[DFT (LDA)] Li2Au2SeS (space group C2/m), biaxial ε∥ = -0.5%, (010) plane: calculated bandgap = 1.50 eV
[vdW-DF2] Fe3N (space group P6322), spins up-down-up-down: calculated bandgap = 0.00 eV